- palladium solute at the Σ3[1-10](111) symmetrical tilt grain boundary in body-centered cubic molybdenum, segregation site: most compressed Mo, boundary area per solute atom = 0.69 nm²: r2SCAN (remark: this method missed its lab check) solute binding energy relative to a substitutional site in bulk Mo, negative if bound -1.15 eV